formula; functional; remark; work of separation [J/m²]
film of hexagonal Pt2Ge (10-10) on tetragonal CuPN2 (110); r2SCAN+rVV10; this method failed a lab check: work of separation; 2.08